Simulation summary

Task: estimate the HSE06+D3 result for rhombohedral Li4NbS2Cl3 in R3m, No. 160.
Answer: computed bandgap 1.6 eV

Task: estimate the r2SCAN result for ZrTlB in P63/mmc.
Answer: mass density 9.95 g cm⁻³, cohesive energy E_c 5.17 eV/atom and density of states at the Fermi level 0.32 per eV per atom